Formula; Space group; Case; Method; Remark; Surface energy per unit area [J/m2]
cesium phosphide (Cs3P7); P4_1, tetragonal; (111) surface plane; r2SCAN; perhaps lowered by a distortion; 0.17
cadmium indium tin arsenide (CdIn2SnAs4); I-42m, tetragonal; (110) surface plane; r²SCAN+rVV10; -; 0.69
Co-Sn compound CoSn2; I4/mcm, tetragonal; (100) surface plane; r2SCAN; -; 0.83
Ni-Ru compound NiRu3; P6_3/mmc, hexagonal; (20-21) surface plane, without spin polarization; r2SCAN; -; 2.78
actinium nitride (AcN); P6_3mc, hexagonal; (10-10) surface plane; r²SCAN+rVV10; -; 0.91
KSbSe2; P-1; (10-1) surface; r²SCAN+rVV10; -; 0.27
aluminum selenide (AlSe); R3m, rhombohedral; (11-20) surface plane; r²SCAN+D4; -; 0.84
cubic antiperovskite SnCa3O(110) slab; -; -; r2SCAN; -; 0.95
Ba-Pd-Sn compound BaPd3Sn2; P6mm, hexagonal; (10-10) surface plane; r2SCAN; perhaps lowered by a distortion; 0.86
Ca2Au6Si; Fm-3m; (211) surface; r2SCAN; -; 0.75
cadmium zinc sulfide (CdZn2S3); Cc, monoclinic; (33-1) surface plane; r2SCAN; -; 0.51
vanadium manganese silicide (V3Mn3Si2); R3m, rhombohedral; (10-14) surface plane; r2SCAN; -; 2.11
V-Rh-Cu compound V6RhCu; Pm-3, cubic; (211) surface plane; r2SCAN; -; 2.93
CuAu-I-type PdMn(110) slab; -; -; r2SCAN; -; 1.76
scandium aluminum nitride (ScAl7N8); Cm, monoclinic; (021) surface plane; r2SCAN; -; 2.13
Tb3Sb2Te(131) slab; C2/c, monoclinic; -; r²SCAN+rVV10; -; 0.70